First-principles data

At the DD-RSH-CAM level, H replacing As in AsIn (remark: this charge state isn't settled) shows a nearest-neighbor H-In distance (charge state +2) of 2.06 Å, a distance of the H atom from the lattice site, charge +2 of 0.96 Å, a nearest-neighbor H-In distance (charge state 0) of 1.79 Å and a distance of the H atom from the lattice site, charge 0 of 1.05 Å.